Q: What does LDA (VWN) give for CsBaP (P4/nmm) (remark: doubtful)?
A: The hole mass (harmonic mean over directions) is 1.033 m_e.